Calculated properties

formula  space group  case  functional  surface energy [J/m2]
intermetallic Y₂MgGa₂(301) surface  P4/mbm  -  DFT-r2SCAN  1.27
ZnMnTi2O6  R3  (10-14) surface  r²SCAN+U  0.97
Mg₅Se₄S(100) surface  Cmc2₁  -  DFT-r2SCAN  0.53
double perovskite RuTbSr₂O₆(001) surface  -  -  DFT-r2SCAN  1.18
A15 IrV₃(310) surface  Pm3̄n  -  DFT-r2SCAN  3.26
silver subfluoride (Ag2F)  P-3m1  (01-11) surface  DFT-r2SCAN  0.61
PbSn₃O₈ (lead tin oxide)  Immm  (011) surface  DFT-r2SCAN  1.29
intermetallic Ni₂Pd(110) surface  Immm  -  DFT-r2SCAN  1.68